Computed values

Ag2InS2I in Cmc2_1, no. 36
functional: r²SCAN+rVV10
volume: 27.0 Å³/atom

MgHfB4 in Immm, no. 71
functional: r²SCAN
volume: 9.8 Å³/atom